| formula | symmetry | functional | result |
|---|---|---|---|
| Ag2ScAlTe4 | I-4 | r²SCAN+rVV10 | mean atoms-in-molecules (AIM) charge on Ag 0.17 e; mean atoms-in-molecules (AIM) charge on Sc 1.67 e; mean atoms-in-molecules (AIM) charge on Al 2.00 e; mean atoms-in-molecules (AIM) charge on Te -1.00 e |
| K3TaPo4 | I-43m | r²SCAN+rVV10 | mean atoms-in-molecules (AIM) charge on K 0.79 e; mean atoms-in-molecules (AIM) charge on Ta 1.29 e; mean atoms-in-molecules (AIM) charge on Po -0.92 e |
| C10H14B2Cl4N2O4Pt | P-1 | r²SCAN+rVV10 | mean atoms-in-molecules (AIM) charge on N -1.36 e; mean atoms-in-molecules (AIM) charge on H 0.33 e; mean atoms-in-molecules (AIM) charge on Pt 0.53 e; mean atoms-in-molecules (AIM) charge on B 2.31 e; mean atoms-in-molecules (AIM) charge on C 0.08 e; mean atoms-in-molecules (AIM) charge on O -1.43 e |
| Zr2Ni6Ga | P-3m1 | r2SCAN | mean atoms-in-molecules (AIM) charge on Zr 1.65 e; mean atoms-in-molecules (AIM) charge on Ni -0.55 e; mean atoms-in-molecules (AIM) charge on Ga -0.02 e |
| RbKGeSe2S | C2/m | r²SCAN+rVV10 | mean atoms-in-molecules (AIM) charge on Rb 0.82 e; mean atoms-in-molecules (AIM) charge on K 0.82 e; mean atoms-in-molecules (AIM) charge on Ge 1.20 e; mean atoms-in-molecules (AIM) charge on Se -0.95 e; mean atoms-in-molecules (AIM) charge on S -0.94 e |
| GaHf2Te4 | C2/m | r²SCAN+rVV10 | mean atoms-in-molecules (AIM) charge on Ga 0.45 e; mean atoms-in-molecules (AIM) charge on Hf 1.74 e; mean atoms-in-molecules (AIM) charge on Te -0.98 e |
| Mg2WMoO6 | P1 | r²SCAN+U | mean atoms-in-molecules (AIM) charge on Mg 1.76 e; mean atoms-in-molecules (AIM) charge on W 2.87 e; mean atoms-in-molecules (AIM) charge on Mo 1.98 e; mean atoms-in-molecules (AIM) charge on O -1.39 e |
| Sr2AgGaF8 | C2/m | r2SCAN | mean atoms-in-molecules (AIM) charge on Ag 0.73 e; mean atoms-in-molecules (AIM) charge on Sr 1.74 e; mean atoms-in-molecules (AIM) charge on Ga 2.19 e; mean atoms-in-molecules (AIM) charge on F -0.80 e |
| HoNi4Cd | F-43m | r2SCAN | mean atoms-in-molecules (AIM) charge on Ho 1.51 e; mean atoms-in-molecules (AIM) charge on Ni -0.40 e; mean atoms-in-molecules (AIM) charge on Cd 0.09 e |
| CsRbAgCl3 | P21/m | r²SCAN+rVV10 | mean atoms-in-molecules (AIM) charge on Cs 0.86 e; mean atoms-in-molecules (AIM) charge on Rb 0.85 e; mean atoms-in-molecules (AIM) charge on Ag 0.52 e; mean atoms-in-molecules (AIM) charge on Cl -0.75 e |
| MgAg3Al2 | P4/mmm | r2SCAN | mean atoms-in-molecules (AIM) charge on Mg 1.58 e; mean atoms-in-molecules (AIM) charge on Ag -1.27 e; mean atoms-in-molecules (AIM) charge on Al 1.12 e |
| Y3Au4Zn2 | Amm2 | r2SCAN | mean atoms-in-molecules (AIM) charge on Y 1.78 e; mean atoms-in-molecules (AIM) charge on Au -1.36 e; mean atoms-in-molecules (AIM) charge on Zn 0.04 e |
| TaFeRhPt | Pmmm | r2SCAN | mean atoms-in-molecules (AIM) charge on Ta 1.50 e; mean atoms-in-molecules (AIM) charge on Fe 0.32 e; mean atoms-in-molecules (AIM) charge on Rh -0.66 e; mean atoms-in-molecules (AIM) charge on Pt -1.16 e |
| C15H15Cl2N5OPd | P-1 | r²SCAN+rVV10 | mean atoms-in-molecules (AIM) charge on Pd 0.77 e; mean atoms-in-molecules (AIM) charge on C 0.35 e; mean atoms-in-molecules (AIM) charge on O -1.21 e; mean atoms-in-molecules (AIM) charge on N -1.10 e; mean atoms-in-molecules (AIM) charge on H 0.13 e; mean atoms-in-molecules (AIM) charge on Cl -0.56 e |
| Ba5Ag2F12 | C2/m | r2SCAN | mean atoms-in-molecules (AIM) charge on Ag 0.74 e; mean atoms-in-molecules (AIM) charge on Ba 1.71 e; mean atoms-in-molecules (AIM) charge on F -0.84 e |
| Ti2Zn5Ge | Pbam | r2SCAN | mean atoms-in-molecules (AIM) charge on Ti 1.25 e; mean atoms-in-molecules (AIM) charge on Zn -0.31 e; mean atoms-in-molecules (AIM) charge on Ge -0.96 e |
| SeS2 | P1 | r²SCAN+rVV10 | mean atoms-in-molecules (AIM) charge on Se 0.18 e; mean atoms-in-molecules (AIM) charge on S -0.09 e |
| C12H8O4 | P-1 | r²SCAN+rVV10 | mean atoms-in-molecules (AIM) charge on C 0.27 e; mean atoms-in-molecules (AIM) charge on H 0.22 e; mean atoms-in-molecules (AIM) charge on O -1.24 e |
| La8RhGe5 | I-4 | r2SCAN | mean atoms-in-molecules (AIM) charge on La 1.38 e; mean atoms-in-molecules (AIM) charge on Rh -1.78 e; mean atoms-in-molecules (AIM) charge on Ge -1.85 e |
| Na2ZnH4 | Pnma | r2SCAN | mean atoms-in-molecules (AIM) charge on Na 0.86 e; mean atoms-in-molecules (AIM) charge on Zn 0.58 e; mean atoms-in-molecules (AIM) charge on H -0.58 e |
| NaInGe2Cl8 | P-1 | r²SCAN+rVV10 | mean atoms-in-molecules (AIM) charge on Na 0.89 e; mean atoms-in-molecules (AIM) charge on In 1.74 e; mean atoms-in-molecules (AIM) charge on Ge 1.19 e; mean atoms-in-molecules (AIM) charge on Cl -0.63 e |
| C8H16CuIN4S2 | C2/c | r²SCAN+rVV10 | mean atoms-in-molecules (AIM) charge on N -1.26 e; mean atoms-in-molecules (AIM) charge on H 0.10 e; mean atoms-in-molecules (AIM) charge on Cu 0.40 e; mean atoms-in-molecules (AIM) charge on C 0.47 e; mean atoms-in-molecules (AIM) charge on S -0.10 e; mean atoms-in-molecules (AIM) charge on I -0.56 e |
| Pd5Cu6Zn | Immm | r2SCAN | mean atoms-in-molecules (AIM) charge on Pd -0.32 e; mean atoms-in-molecules (AIM) charge on Cu 0.19 e; mean atoms-in-molecules (AIM) charge on Zn 0.42 e |
| Ba3Mn2O8 | R-3m | r²SCAN+U | mean atoms-in-molecules (AIM) charge on Ba 1.64 e; mean atoms-in-molecules (AIM) charge on Mn 1.95 e; mean atoms-in-molecules (AIM) charge on O -1.10 e |